DFT results

At the rev-vdW-DF2//r²SCAN+rVV10 level, the reaction MoCl5 → MoCl4* + Cl* at a full inhibitor layer of ethanol (bound by EtOH + OH* → C2H5O* + H2O; 5.9 per nm²), less one molecule per cell, on amorphous HfO2 surface with an OH density of 6.7 nm⁻² (1.19 nm² cell) (remark: not checked against measurements; one patch of a glass that a learned potential made) shows a transition-state energy (relative to the separated reactants) of 1.22 eV and a shift of the transition-state energy by the inhibitor (inhibited less uninhibited surface, each at its best site) of 3.38 eV.
At the optB88-vdW//r²SCAN+rVV10 level, the reaction N-[C6H12BO2]* + MoO2Cl2 → N-MoOCl2(O[C6H12BO2])* at a full inhibitor layer of pinacolborane (bound by HBpin + H* → BC6H12O2* + H2; 1.7 per nm²) on amorphous Si3N4 with 4.3 NH2 and 4.3 NH per 100 Å² of surface (1.16 nm² cell) (remark: not checked against measurements; its edge-sharing tetrahedra may be unusually reactive; one patch of a glass that a learned potential made; the slab has a lower form) shows a transition-state energy (relative to the separated reactants) of 0.52 eV, an activation barrier (from the adsorbed state) of 1.40 eV and a reaction energy (from the separated reactants to the adsorbed products) of -0.72 eV.
According to r²SCAN+rVV10, the reaction O-H* + MoO2Cl2 → O-MoO2Cl* + HCl at a full inhibitor layer of aniline (bound by aniline + OH* → C6H6N* + H2O; 2.7 per nm²), less one molecule per cell, on amorphous TiO2 surface with an OH density of 4.1 nm⁻² (1.46 nm² cell) (remark: not checked against measurements; one patch of a glass that a learned potential made) has a transition-state energy (relative to the separated reactants) of -0.46 eV, an activation barrier (from the adsorbed state) of 0.99 eV, a shift of the transition-state energy by the inhibitor (inhibited less uninhibited surface, each at its best site) of 0.40 eV, a reaction energy (from the separated reactants to the adsorbed products) of -1.00 eV and a reaction energy (from the separated reactants to the separated products) of -0.52 eV.
According to rev-vdW-DF2//r²SCAN+rVV10, the reaction Hf(NMe2)4 → Hf(NMe2)3* + NMe2* (Hf(NMe2)4 = tetrakis(dimethylamido)hafnium) at a full inhibitor layer of C6H6 (bound by C6H6 → C6H5* + ½ H2; 2.7 per nm²) on clean tungsten (110) surface (1.48 nm² cell) (remark: not checked against measurements; from a constrained structure, not a true saddle; the inhibitors move aside, over an unknown barrier) has a transition-state energy (relative to the separated reactants) of 2.22 eV, an activation barrier (from the adsorbed state) of 3.01 eV and a shift of the transition-state energy by the inhibitor (inhibited less uninhibited surface, each at its best site) of 5.22 eV.
At the r²SCAN+rVV10 level, the reaction MoOCl4 → MoCl4* + O* on clean tantalum (110) surface (1.23 nm² cell) (remark: this method missed its lab check on barriers; a higher saddle may lie on the way) shows a transition-state energy (relative to the separated reactants) of -8.60 eV and a largest barrier from a minimum on the path itself of 0.37 eV.
According to HSE06-D3(BJ)//r²SCAN+rVV10, the reaction O-H* + GaCl3 → O-GaCl2* + HCl at a full inhibitor layer of (dimethylamino)trimethylsilane (bound by SiMe3(NMe2) + H* → SiC3H9* + C2H7N; 2.7 per nm²), less one molecule per cell, on amorphous Al2O3 surface with an OH density of 7.2 nm⁻² (1.11 nm² cell) (remark: not checked against measurements; from a constrained structure, not a true saddle; one patch of a glass that a learned potential made; the slab has a lower form; the true top may be higher) has a transition-state energy (relative to the separated reactants) of -0.96 eV, an activation barrier (from the adsorbed state) of 1.31 eV and a shift of the transition-state energy by the inhibitor (inhibited less uninhibited surface, each at its best site) of 0.03 eV.
At the HSE06-D3(BJ)//r²SCAN+rVV10 level, the reaction [C2H2N3]* + HfCl4 → Cl* + [C2H2N3]HfCl3 at a full inhibitor layer of 1,2,4-triazole (bound by triazole + OH* → C2H2N3* + H2O; 3.4 per nm²) on amorphous SiO2 surface with an OH density of 4.1 nm⁻² (1.45 nm² cell) (remark: not checked against measurements; an unconfirmed saddle; one patch of a glass that a learned potential made; the slab has a lower form) shows a transition-state energy (relative to the separated reactants) of 0.24 eV and an activation barrier (from the adsorbed state) of 1.80 eV.
According to rev-vdW-DF2//r²SCAN+rVV10, the reaction O-H* + Hf(NMe2)4 → O-Hf(NMe2)3* + HNMe2 (Hf(NMe2)4 = tetrakis(dimethylamido)hafnium) at a full inhibitor layer of butanethiol (bound by BuSH + OH* → C4H9S* + H2O; 3.0 per nm²), less one molecule per cell, on hydroxylated monoclinic ZrO2 (-111) surface with a bridging OH density of 4.5 nm⁻² (1.33 nm² cell) (remark: not checked against measurements; an unconfirmed saddle) has a transition-state energy (relative to the separated reactants) of -0.33 eV, an activation barrier (from the adsorbed state) of 0.75 eV and a shift of the transition-state energy by the inhibitor (inhibited less uninhibited surface, each at its best site) of 1.55 eV.